Simulation summary

Calculations on a (10-10)-oriented Na3NiAg2Sn3 surface (P-62m) (no spin) with r²SCAN yield an electron work function of 3.14 eV.
With PBEsol, we obtain for Mg2Sn5Te8 (P-3m1) a total magnetic moment per atom of 0.00 μ_B/atom.
Calculations on NaPbIrI6 (P312) with r²SCAN yield a mass density of 5.25 g/cc and an atomization energy per atom of 2.69 eV/atom.
With HSE06+D3, we obtain for Cs4TaAsS3 (P21) a mean atomic volume of 35.6 Å3/atom.
With r²SCAN, we obtain for Cr2IrPt (Cmcm) a mass density of 14.63 g/cc, an E_compound − E_competing phases of 52 meV/atom, an atomization energy per atom of 5.26 eV/atom and an electronic DOS g(EF) of 0.57 per eV per atom.
With r2SCAN+rVV10, we obtain for In3BiTe (P21/m) a B0 of 23 GPa.
With the study of a defect (r2SCAN+rVV10, against HSE06's band edges), we obtain for interstitial H in BeSiP2 (Pna21) a defect formation enthalpy at mid-gap EF under the growth conditions most favourable to the defect of 2.02 eV.
Calculations on LaGaSe3 (Pnma) with r²SCAN yield a theoretical band gap of 0.27 eV.
Calculations on AgTaO3 (R-3) with HSE06 yield a theoretical band gap of 3.95 eV.
With r²SCAN, we obtain for a (012)-oriented WMoC surface (Pca21) a surface energy per unit area of 2.72 J/m^2.
With HSE06, we obtain for defect pyrochlore TlNbO3 a theoretical minimum direct band gap of 2.01 eV and a theoretical E_gap with SO coupling of 0.95 eV.
Calculations on Sc2GeS4 (Ima2) with G₀W₀@r2SCAN (with r2SCAN's spin-orbit coupling added) yield a theoretical G0W0+SOC direct band gap of 2.66 eV and a theoretical ΔEg (direct minus fundamental, SOC-corrected G0W0) of 0.56 eV.
With r2SCAN+rVV10, we obtain for the (110) surface of Ti2VW (Fm-3m) a surface energy per unit area of 2.53 J/m^2.
Calculations on BaMgZnSe3 (Cmcm) with r2SCAN+rVV10 yield a mean atomic volume of 24.8 Å3/atom.
With r2SCAN+D4, we obtain for HfH2TeO6 (Cm) a total magnetic moment per atom of 0.00 μ_B/atom.
With r²SCAN, we obtain for La2PdGa (Amm2) a heat of formation of -0.71 eV/atom.